{"compound": "Rb2AlF5 (rubidium pentafluoroaluminate)", "space_group": "P4/mmm, No. 123", "method": "r2SCAN", "net spin moment [μ_B/atom]": 0.00}
{"compound": "Ca2 Hf5 O12", "space_group": "P1, No. 1", "method": "PBE", "cell volume per atom [Å³/atom]": 12.8}
{"compound": "B1 Sr1", "space_group": "Cmcm, No. 63", "method": "r2SCAN", "mass density [g/cc]": 3.41, "formation energy with respect to competing phases [meV per atom]": 207, "cohesive energy per atom [eV atom⁻¹]": 4.08, "N(EF) [per eV per atom]": 0.47}
{"compound": "Fe2 Hf2 In1", "space_group": "P4/mbm, No. 127", "method": "r2SCAN", "formation energy per atom [eV atom⁻¹]": -0.14}
{"compound": "Li11 N5 Sr2", "space_group": "Cmmm, No. 65", "method": "HSE06", "theoretical direct gap Eg^dir [eV]": 2.09}
{"compound": "B4 Fe1 La1", "space_group": "Cmmm, No. 65", "system": "ISPIN = 1", "method": "r2SCAN", "mass density [g/cc]": 6.18, "cohesive energy per atom [eV atom⁻¹]": 5.91, "N(EF) [per eV per atom]": 0.24}
{"compound": "MgPtTe", "space_group": "F-43m", "method": "r2SCAN+rVV10", "cell volume per atom [Å³/atom]": 21.1}
{"compound": "Ag1 Cs2 Nb1 Se4", "space_group": "Fddd, No. 70", "method": "HSE06", "theoretical direct gap Eg^dir [eV]": 2.57, "mass density [g/cc]": 4.42, "formation energy with respect to competing phases [meV per atom]": 17}
{"compound": "Mn1 Mo1 P1", "space_group": "P-62m, No. 189", "system": "double counting: fixed, kelvin: 600", "method": "PBEsol+DMFT at 600 K with a fixed double counting", "proportion of states on the magnetic ions at the poorer edge of the DMFT band gap, defined as 0 if the gap is absent or set by a broad band [%]": 0.0, "average long-lived magnetic moment of the Mn atoms from DMFT [μB]": 1.1}
{"compound": "Ir3 Mg1 Sr2", "space_group": "P63/mmc, No. 194", "method": "r2SCAN", "mass density [g/cc]": 10.78, "cohesive energy per atom [eV atom⁻¹]": 4.73, "N(EF) [per eV per atom]": 0.761}
{"compound": "ZnCN2 (zinc cyanamide)", "space_group": "R-3m, No. 166", "method": "r2SCAN", "formation energy per atom [eV atom⁻¹]": -0.10}
{"compound": "Be1 P2 Rb4", "space_group": "R-3m, No. 166", "method": "r2SCAN+rVV10", "mass density [g/cc]": 2.77, "formation energy with respect to competing phases [meV per atom]": -62, "cohesive energy per atom [eV atom⁻¹]": 2.53}
{"compound": "LiLaMgAg", "space_group": "F-43m", "method": "r2SCAN", "mass density [g/cc]": 4.84, "formation energy with respect to competing phases [meV per atom]": 52, "cohesive energy per atom [eV atom⁻¹]": 2.67, "N(EF) [per eV per atom]": 0.93}
{"compound": "LaNiO3", "space_group": "I4/mcm", "method": "r2SCAN+U", "mass density [g/cc]": 7.19, "formation energy with respect to competing phases [meV per atom]": -38, "N(EF) [per eV per atom]": 0.12, "measured": "LaNiO3 (perovskite, R-3c): density = 7.212 g/cm³ (from unit-cell volume)"}
{"compound": "CsBrO3 (cesium bromate)", "space_group": "R3m, No. 160", "method": "r2SCAN", "formation energy per atom [eV atom⁻¹]": -0.69, "measured": "formation enthalpy = -374.5 kJ/mol (single crystal, 298 K)"}
{"compound": "Mg1 Ni1 O6 Si2", "space_group": "C2/c, No. 15", "method": "r2SCAN+U", "mass density [g/cc]": 3.89, "formation energy with respect to competing phases [meV per atom]": 14}
{"compound": "Hg5Ga2Ge2Se11", "space_group": "P1", "method": "r2SCAN", "cell volume per atom [Å³/atom]": 28.2}
{"compound": "Cr1 N2 Y1", "space_group": "R-3m, No. 166", "method": "r2SCAN", "cell volume per atom [Å³/atom]": 11.5}
{"compound": "WO3 (tungsten(VI) oxide)", "space_group": "Pm-3m, No. 221", "method": "r2SCAN", "r2SCAN electronic dielectric constant": 7.85, "measured": "WO3 (P21/c): electronic permittivity = 5 (300 K)"}
{"compound": "M'-LuTaO4", "space_group": "P2/c", "method": "G0W0@r2SCAN", "smallest vertical quasi-particle gap at the G₀W₀ level with an r²SCAN reference [eV]": 6.71, "difference between the direct and fundamental band gaps (G0W0 from r2SCAN) [eV]": 0.35}
{"compound": "half-Heusler hafnium nickel tin", "space_group": "F-43m, No. 216", "method": "HSE06", "theoretical direct gap Eg^dir [eV]": 1.50}
{"compound": "CdSnSeBr2", "space_group": "Cmcm", "method": "DD-r2SCANH with spin-orbit coupling", "offset of the lowest direct gap above the band gap computed with DD-r²SCANH [eV]": 0.13}
{"compound": "Mn2 O6 Ru1", "space_group": "P42/mnm, No. 136", "method": "a test of r2SCAN+U's magnetic order (no splitting calculated)", "HSE06 mean altermagnetic band splitting [eV]": 0.000}
{"compound": "Co2 H3 Mn2 O8", "space_group": "Pm, No. 6", "method": "r2SCAN+rVV10", "net spin moment [μ_B/atom]": 0.00}